orthorhombic In₃GaAs₃Bi (Amm2, no. 38) / PBEsol / formation energy: -0.07 eV per atom
orthorhombic Ni₂CuO₃ (Cmmm, no. 65) / PBE (remark: doubtful) / formation energy: -0.50 eV per atom
tetragonal Sc₃Si₂N₃O₄ (I4̄m2, no. 119) / r2SCAN / formation energy: -2.35 eV per atom
trigonal InSbCl₃I₃ (P3, no. 143) / PBE+D3(BJ) / formation energy: -0.89 eV per atom
InAlO3 (R3) / SevenNet-0+D3(BJ) (machine-learned potential) / formation energy: -2.31 eV per atom
Mn2HgTe3 (I-4m2), spins ferromagnetic / PBEsol / formation energy: 0.04 eV per atom
rhombohedral ordered Ag₂S₀.₅Te₀.₅ (R3̄m, no. 166) / r2SCAN / formation energy: -0.05 eV per atom
WMo2ReS8 (P-6m2) / PBE+D3(BJ) / formation energy: -0.85 eV per atom
cubic TaAlBa₂O₆ (Fm3̄m, no. 225), initial symmetry C2/m / MACE-MPA-0 (machine-learned potential) / formation energy: -3.14 eV per atom
trigonal NiTa₄S₈ (P3̄m1, no. 164) / PBE+D3(BJ) / formation energy: -1.10 eV per atom
trigonal ordered HfS₀.₅SeTe₀.₅ (P3m1, no. 156), ordered, space group P3m1, 10% unlike pairs / PBE+D3(BJ) / formation energy: -1.29 eV per atom
tetragonal Al₂ZnS₄ (I4̄, no. 82) / PBE+D3 / formation energy: -1.17 eV per atom